crystal & method & remark & reaction energy (each species adsorbed separately) [eV] \\
\hline
surface reaction Al(N(CH3)2)_ad → Al_ad + N(CH3)2_ad on the (111) facet of Mo & rev-vdW-DF2 & this method puts whole depositions too far uphill & -0.06 \\
loss of H from the side group of cyclo[C(C(CH)(CH3))CCHC(CH3)(O)CHCH]* to the surface, giving cyclo[C(C(C)(CH3))CCHC(CH3)(O)CHCH]* + H*, on Ru(10-11) & RPBE//rev-vdW-DF2 & not checked against measurements & -0.05 \\